At the r2SCAN+rVV10 level, Sn2Sb3 in R-3m, rhombohedral shows a calculated E_gap of 0.00 eV.

At the DFT (r2SCAN) level, SnSrO2 in P4/nmm, tetragonal shows a net magnetization of 0.00 μB/atom.

According to r2SCAN+rVV10, MoTl2Se4 in Pnma, orthorhombic has a net magnetization of 0.00 μB/atom.

According to r2SCAN+U, the (20-21) face of MnSrO2 in P3m1, trigonal (remark: may be polar) has a surface energy per unit area of 0.75 J m⁻².

At the DFT (r2SCAN) level, SnGe in F-43m, cubic shows a formation energy of 0.03 eV/atom.

According to DFT (PBEsol), Ni2CoAc in R-3m, rhombohedral has a largest atomic magnetic moment of 1.34 Bohr magnetons, a μ_0M of 0.28 T, an absolute value of the spin polarization at E_F of 68 % and an E(lowest non-FM order) − E(FM) of 4 meV per magnetic atom.

According to LDA+U, by the generalised Bloch theorem, W6MnCo5Li2Na6O28 in Cm, monoclinic has a real-space period of the spiral magnetic order using the generalised Bloch theorem of 9 Å.

At the DFT (r2SCAN) level, In3Na in C2/m, monoclinic shows a mean atomic volume of 28.8 Å³/atom.

According to BEEF-vdW against the same mixture relaxed again, B5C36N5 in P1, triclinic (compare: mixture) has an E(compound) − E(competing-phase mixture) in BEEF-vdW of 46 meV/atom.

According to DFT (r2SCAN), gadolinium monoxide in P21/m, monoclinic has a calculated E_gap of 0.00 eV.

At the DFT (r2SCAN) level, Sc2B in P63/mmc, hexagonal (remark: the magnetic order is undecided) shows a largest atomic magnetic moment of 0.44 Bohr magnetons, a μ_0M of 0.11 T, an absolute value of the spin polarization at E_F of 10 % and an E(lowest non-FM order) − E(FM) of 3 meV per magnetic atom.

At the hybrid DFT (HSE06) level, RuLiO3 in R-3, rhombohedral shows a calculated E_g^dir of 2.60 eV.

According to r2SCAN+rVV10, CaLiSi2 in Pnma, orthorhombic has a formation energy of -0.46 eV/atom.

At the DFT (r2SCAN) level, YTi3N5 in Pnna shows a ρ_calc of 5.21 g/cm^3, an energy relative to competing phases of 18 meV/atom, a cohesive energy of 6.45 eV/atom and a N(E_F) of 0.01 per eV per atom.

According to DFT (r2SCAN), CuTiSr in I4/mmm, tetragonal has a largest atomic magnetic moment of 0.08 Bohr magnetons, a μ_0M of 0.02 T and an absolute value of the spin polarization at E_F of 8 %.

At the r2SCAN+U level, Zr2MnO5 in Cmcm, orthorhombic shows a net magnetization of 0.00 μB/atom.

At the DFT (r2SCAN) level, Sr7Ti2Ta4O21 in P1 (no spin) shows a mean atomic volume of 13.1 Å³/atom.

According to DFT (r2SCAN), SrAgAuGe in Cmcm has a formation energy of -0.48 eV/atom.

According to r2SCAN+rVV10, MnCo3Se4 in P4/nmm, tetragonal has a formation energy of -0.37 eV/atom.

At the DFT (r2SCAN) level, GaSc2O4 in P21/c, monoclinic shows a ρ_calc of 4.28 g/cm^3, an energy relative to competing phases of 100 meV/atom and a cohesive energy of 6.34 eV/atom.

According to r2SCAN+U, Ni2BaCl6 in P21/m, monoclinic has a formation energy of -1.61 eV/atom.

According to DFT (r2SCAN), TaGd2O5 in C2/m, monoclinic has a net magnetization of 0.00 μB/atom.

According to DFT (r2SCAN), Cu3GdO3 in Pccn, orthorhombic has a mean atomic volume of 13.9 Å³/atom.

At the r2SCAN+rVV10 level, AgRu2P3 in Pm, monoclinic (remark: the magnetic order is undecided) shows a net magnetization of 0.01 μB/atom.

According to r2SCAN+rVV10, CrFeMnLaN4 in Pmm2, orthorhombic has a net magnetization of 0.00 μB/atom.

According to r2SCAN+rVV10, FeZnBi2Te5 in P2/m, monoclinic has a formation energy of -0.23 eV/atom.

According to r2SCAN+U, MoFe2O6 in R3m, rhombohedral has an energy gain of the lowest magnetic state found (collinear or noncollinear) over the trial's own order of 12.7 meV per magnetic atom, an energy gain of noncollinear order at fixed geometry of 18.0 meV per magnetic atom, an angle between the closest noncollinear magnetic moments of 120 deg, a noncollinear stabilization energy relative to the most stable collinear configuration of 12.7 meV per magnetic atom, an energy gain of noncoplanar order over the lowest coplanar or collinear state of 0.0 meV per magnetic atom and an E_FM − E_min (minimum over collinear and non-collinear orders) of 209 meV per magnetic atom.

At the DFT (r2SCAN) level, silver indium sulfide in P3m1, trigonal shows a formation energy of -0.55 eV/atom.

At the r2SCAN+rVV10 level, WScP2 in P63/mmc, hexagonal shows a ρ_calc of 7.41 g/cm^3, an energy relative to competing phases of 307 meV/atom, a cohesive energy of 5.69 eV/atom and a N(E_F) of 0.71 per eV per atom.

According to DFT (r2SCAN), Pd8Si in P-31m, trigonal has a net magnetization of 0.00 μB/atom.

At the DFT (r2SCAN) level, TiTa3N4 in Pm-3m shows a mean atomic volume of 10.4 Å³/atom.

At the r2SCAN+rVV10 level, BaB2O4 in R-3c shows an elastic shear modulus of 15 GPa and an E-modulus of 40 GPa. When BaB2O4 (phase not stated) is measured, the shear modulus is 11 GPa and the Young's modulus is 30 GPa.